[HSE06@PBE] CsTlF3 in Fm-3m, +1.6% biaxial strain in the (110) plane: theoretical energy gap = 3.4 eV
[GW (G0W0@PBEsol)] wurtzite BP: theoretical energy gap = 1.6 eV; vs lab value: BP (zinc blende, F-43m): band gap 2.0 eV
[HSE06@PBE] Ga4N3P in P-6m2, hexagonal: theoretical energy gap = 1.0 eV
[HSE06@PBE] AsCl3 in P2_12_12_1, orthorhombic, uniaxial strain ∥ [001]: -3%: theoretical energy gap = 4.9 eV
[PBEsol] BaPbZr2O6 in Amm2, orthorhombic, -2.4% biaxial strain parallel to (001): theoretical energy gap = 3.4 eV
[HSE03] CdHgZnS3 in P3m1 (remark: doubtful: differences from other cells or methods may come from unequal k-meshes, smearings or other settings): theoretical energy gap = 1.4 eV
[PBEsol] Al2PAs in R3m, rhombohedral: theoretical energy gap = 1.2 eV
[vdW-DF] RuIrO4 in P2_1/c, monoclinic, -4.5% biaxial strain parallel to (001): theoretical energy gap = 0.0 eV